DFT (PBE) gives a neutral native Au interstitial in Au₆Cu (No. 166) (Cu-rich environment, 28 atoms per supercell) a formation energy of 2.2 eV.

r2SCAN meta-GGA predicts that a neutral N-site vacancy (site 1 of 5) in Hf₂Ti₂NbN₅ (No. 160) (40-atom cell, μi = μi(pure element)) has a formation energy of 3.1 eV.

DFT (PBEsol) predicts that a neutral O vacancy (site 2 of 3) in ZnSiO3 (P-1) (30-atom cell, from the pure elements) has a formation energy of 5.1 eV.

SevenNet-l3i5+D3(BJ) (machine-learned potential) gives a neutral N-site vacancy in Ge₃N₄ (No. 220) (N-rich environment, 28 atoms per supercell) a formation energy of 2.0 eV.

DFT (PBE) gives a neutral P-site vacancy (site 5 of 6) in InGa₅P₆ (No. 1) (24-atom cell, μi = μi(pure element)) a formation energy of 2.2 eV.

DFT-LDA gives a neutral Ca-on-Mg antisite in CaMgH4 (P21/m) (24-atom cell, from the pure elements) (remark: doubtful: it includes the strain energy of another functional's geometry) a formation energy of -1.9 eV.

MACE-MPA-0 (machine-learned potential) predicts that a neutral Mo-on-P antisite (site 4 of 5) in TaWMo₃P₅ (No. 156) (30-atom cell, μi = μi(pure element)) has a formation energy of 3.8 eV.

MACE-MPA-0 (machine-learned potential) predicts that a neutral P-on-As antisite (site 4 of 5) in Al₆PAs₅ (No. 156) (36-atom cell, μi = μi(pure element)) has a formation energy of -0.3 eV.

PET-OMat-S+D3(BJ) (machine-learned potential) predicts that a neutral P-site vacancy in CuInPI (No. 24) (32-atom cell, μi = μi(pure element)) has a formation energy of 1.1 eV.

DFT-LDA predicts that a neutral Se-site vacancy (site 3 of 6) in WZr₃S₂Se₆ (No. 156) (36-atom cell, μi = μi(pure element)) (remark: doubtful: it includes the strain energy of another functional's geometry) has a formation energy of 2.5 eV.

r2SCAN meta-GGA predicts that a neutral Cu-on-W antisite in TiWCu (No. 156) (27-atom cell, μi = μi(pure element)) has a formation energy of -0.5 eV.

r2SCAN meta-GGA gives a neutral Fe-site vacancy in FeCoSi₄ (No. 166) (24-atom cell, μi = μi(pure element)) (remark: doubtful: it includes the strain energy of another functional's geometry) a formation energy of 1.0 eV.